First-principles data

DFT (LDA) predicts that ZnSnN<sub>2</sub> [Cm] has an E − E(Pna21 ordering) of 115.4 meV atom⁻¹.